Relaxed structures from a DFT study of the reaction SiH2I2(g) → SiH2I* + I* (dissociative adsorption; the two halves go to facing atoms of two dimer rows) at whichever two nearby dimer atoms give the lowest path (bare Ge and bare Ge) on clean Ge(001)-2×1

They can include metastable forms and reference structures, such as a clean host or a free molecule. Learned potentials proposed many of the starting structures, and made any amorphous part.

A slab (Ge112H34I2Si), relaxed in r2SCAN+rVV10 with the first 64 atoms held:
149
Lattice="16.001 0 0 0 16.001 0 0 0 27.5" pbc="T T F"
H 2 0.829 6
H 6 0.829 6
H 10.001 0.829 6
H 14.001 0.829 6
H 2 3.171 6
H 6 3.171 6
H 10.001 3.171 6
H 14.001 3.171 6
H 2 4.829 6
H 6 4.829 6
H 10.001 4.829 6
H 14.001 4.829 6
H 2 7.171 6
H 6 7.171 6
H 10.001 7.171 6
H 14.001 7.171 6
H 2 8.83 6
H 6 8.83 6
H 10.001 8.83 6
H 14.001 8.83 6
H 2 11.172 6
H 6 11.172 6
H 10.001 11.172 6
H 14.001 11.172 6
H 2 12.83 6
H 6 12.83 6
H 10.001 12.83 6
H 14.001 12.83 6
H 2 15.172 6
H 6 15.172 6
H 10.001 15.172 6
H 14.001 15.172 6
Ge 2 2 7
Ge 6 2 7
Ge 10.001 2 7
Ge 14.001 2 7
Ge 2 6 7
Ge 6 6 7
Ge 10.001 6 7
Ge 14.001 6 7
Ge 2 10.001 7
Ge 6 10.001 7
Ge 10.001 10.001 7
Ge 14.001 10.001 7
Ge 2 14.001 7
Ge 6 14.001 7
Ge 10.001 14.001 7
Ge 14.001 14.001 7
Ge 0 2 8.414
Ge 4 2 8.414
Ge 8.001 2 8.414
Ge 12.001 2 8.414
Ge 0 6 8.414
Ge 4 6 8.414
Ge 8.001 6 8.414
Ge 12.001 6 8.414
Ge 0 10.001 8.414
Ge 4 10.001 8.414
Ge 8.001 10.001 8.414
Ge 12.001 10.001 8.414
Ge 0 14.001 8.414
Ge 4 14.001 8.414
Ge 8.001 14.001 8.414
Ge 12.001 14.001 8.414
Ge 4.067 0 9.825
Ge 7.998 -0.001 9.834
Ge 15.986 -0.001 9.831
Ge 4.022 4 9.826
Ge 7.948 4.002 9.83
Ge 12.018 3.998 9.822
Ge 15.947 4 9.823
Ge 4.06 8 9.826
Ge 7.967 7.993 9.813
Ge 12.044 8 9.822
Ge 15.992 7.999 9.822
Ge 4.014 12.001 9.824
Ge 7.933 12.008 9.817
Ge 12.015 12.005 9.817
Ge 15.947 12.006 9.818
Ge 12.059 15.999 9.832
Ge 2.034 0 11.147
Ge 1.976 4.001 11.146
Ge 10 7.985 11.129
Ge 1.969 12 11.147
Ge 9.968 12.019 11.122
Ge 9.986 3.998 11.154
Ge 2.03 8.002 11.151
Ge 10.038 15.986 11.178
Ge 6.035 -0.001 11.332
Ge 5.979 4.003 11.336
Ge 13.976 3.991 11.324
Ge 6.024 7.999 11.336
Ge 14.023 7.999 11.308
Ge 5.969 12.003 11.328
Ge 13.979 12.021 11.31
Ge 14.025 15.996 11.341
Ge 9.914 10.007 12.447
Ge 2.004 2.001 12.535
Ge 2.009 5.999 12.538
Ge 9.979 5.998 12.531
Ge 1.993 10.002 12.544
Ge 2.006 14 12.536
Ge 9.999 2.002 12.552
Ge 10.021 13.978 12.569
Ge 14.031 10.011 12.738
Ge 6.006 2 12.794
Ge 14.004 2 12.799
Ge 6.015 5.998 12.805
Ge 14.033 6.001 12.772
Ge 6.002 10.006 12.789
Ge 6.014 14 12.793
Ge 13.996 13.996 12.812
Ge 11.864 10.002 13.9
Ge 3.917 1.875 14.13
Ge 11.918 1.856 14.146
Ge 0.093 2.127 14.131
Ge 8.087 2.126 14.15
Ge 0.099 5.87 14.134
Ge 8.12 5.878 14.127
Ge 11.933 6.017 14.089
Ge 3.921 6.134 14.136
Ge 3.915 9.877 14.129
Ge 0.076 10.133 14.142
Ge 8.1 10.157 14.095
Ge 8.093 13.845 14.143
Ge 0.092 13.869 14.131
Ge 3.922 14.131 14.128
Ge 11.912 14.099 14.172
Ge 3.018 4.005 14.92
Ge 0.988 8.004 14.918
Ge 3.017 12.005 14.922
Ge 0.994 15.997 14.917
Ge 8.989 15.984 14.912
Ge 10.96 3.947 14.964
Ge 11.033 11.971 15.098
Ge 8.682 8.031 15.203
Ge 11.195 8.071 15.241
Ge 3.383 0.001 15.74
Ge 0.626 3.996 15.747
Ge 3.379 8.008 15.748
Ge 11.371 15.989 15.749
Ge 8.576 4.012 15.764
Ge 0.621 12.005 15.753
Ge 8.555 11.972 15.79
H 13.674 8.277 17.324
Si 12.221 8.585 17.323
I 12.207 11.107 17.635
I 7.974 8.071 17.676
H 11.604 8.106 18.58

A slab (Ge112H34I2Si), relaxed in r2SCAN+rVV10 with the first 64 atoms held:
149
Lattice="16.001 0 0 0 16.001 0 0 0 27.5" pbc="T T F"
H 2 0.829 6
H 6 0.829 6
H 10.001 0.829 6
H 14.001 0.829 6
H 2 3.171 6
H 6 3.171 6
H 10.001 3.171 6
H 14.001 3.171 6
H 2 4.829 6
H 6 4.829 6
H 10.001 4.829 6
H 14.001 4.829 6
H 2 7.171 6
H 6 7.171 6
H 10.001 7.171 6
H 14.001 7.171 6
H 2 8.83 6
H 6 8.83 6
H 10.001 8.83 6
H 14.001 8.83 6
H 2 11.172 6
H 6 11.172 6
H 10.001 11.172 6
H 14.001 11.172 6
H 2 12.83 6
H 6 12.83 6
H 10.001 12.83 6
H 14.001 12.83 6
H 2 15.172 6
H 6 15.172 6
H 10.001 15.172 6
H 14.001 15.172 6
Ge 2 2 7
Ge 6 2 7
Ge 10.001 2 7
Ge 14.001 2 7
Ge 2 6 7
Ge 6 6 7
Ge 10.001 6 7
Ge 14.001 6 7
Ge 2 10.001 7
Ge 6 10.001 7
Ge 10.001 10.001 7
Ge 14.001 10.001 7
Ge 2 14.001 7
Ge 6 14.001 7
Ge 10.001 14.001 7
Ge 14.001 14.001 7
Ge 0 2 8.414
Ge 4 2 8.414
Ge 8.001 2 8.414
Ge 12.001 2 8.414
Ge 0 6 8.414
Ge 4 6 8.414
Ge 8.001 6 8.414
Ge 12.001 6 8.414
Ge 0 10.001 8.414
Ge 4 10.001 8.414
Ge 8.001 10.001 8.414
Ge 12.001 10.001 8.414
Ge 0 14.001 8.414
Ge 4 14.001 8.414
Ge 8.001 14.001 8.414
Ge 12.001 14.001 8.414
Ge 4.048 0.004 9.814
Ge 7.982 0.002 9.818
Ge 15.98 0.001 9.823
Ge 4.016 4.001 9.83
Ge 7.946 4.001 9.832
Ge 12.013 3.995 9.829
Ge 15.937 4.001 9.825
Ge 4.049 7.997 9.818
Ge 7.98 7.998 9.819
Ge 12.053 8.005 9.833
Ge 15.98 8 9.827
Ge 4.01 12 9.822
Ge 7.961 12 9.824
Ge 12.042 12.002 9.813
Ge 15.943 12 9.826
Ge 12.057 15.997 9.828
Ge 2.023 0.003 11.142
Ge 10.015 0 11.149
Ge 1.967 4.005 11.148
Ge 2.026 8.002 11.148
Ge 10.009 11.985 11.131
Ge 9.977 4.001 11.163
Ge 10.008 7.983 11.154
Ge 1.971 11.997 11.154
Ge 6.018 0.027 11.303
Ge 14.028 0.001 11.335
Ge 5.977 4.014 11.337
Ge 13.97 4.008 11.332
Ge 6.017 7.975 11.309
Ge 14.027 8.002 11.336
Ge 5.984 11.996 11.307
Ge 13.982 11.995 11.34
Ge 1.998 2.001 12.533
Ge 1.999 6.004 12.543
Ge 1.997 9.997 12.549
Ge 10.064 10.002 12.522
Ge 2.004 14.006 12.531
Ge 10.084 13.98 12.51
Ge 10.011 1.99 12.555
Ge 9.982 5.991 12.552
Ge 5.961 9.986 12.743
Ge 5.954 14.018 12.73
Ge 5.993 2.008 12.791
Ge 14.004 2.006 12.791
Ge 6.015 6.005 12.817
Ge 13.981 6.003 12.8
Ge 13.991 9.994 12.807
Ge 14.013 14.005 12.797
Ge 8.063 9.886 14.027
Ge 8.053 14.069 14.033
Ge 3.907 1.88 14.128
Ge 11.926 1.9 14.146
Ge 0.087 2.136 14.132
Ge 8.072 2.187 14.144
Ge 0.076 5.88 14.127
Ge 8.12 5.918 14.129
Ge 3.917 6.142 14.137
Ge 11.9 6.173 14.147
Ge 11.903 9.846 14.139
Ge 3.921 9.855 14.137
Ge 0.08 10.132 14.142
Ge 0.099 13.876 14.131
Ge 3.916 14.147 14.125
Ge 11.927 14.124 14.133
Ge 0.99 0.008 14.919
Ge 9.083 0.11 14.925
Ge 3.011 4.014 14.915
Ge 10.999 4.035 14.911
Ge 0.983 8.004 14.926
Ge 3.045 12 14.885
Ge 8.923 11.978 14.863
Ge 8.891 7.948 15.315
Ge 11.392 11.99 15.255
Ge 3.386 0.012 15.748
Ge 11.452 0.002 15.748
Ge 0.62 4.01 15.741
Ge 8.617 4.047 15.741
Ge 0.669 12.006 15.737
Ge 3.384 7.998 15.769
Ge 11.425 8.017 15.826
I 7.553 8.102 17.521
Si 11.599 11.813 17.617
I 13.803 10.831 18.078
H 10.567 10.906 18.175
H 11.537 13.126 18.303
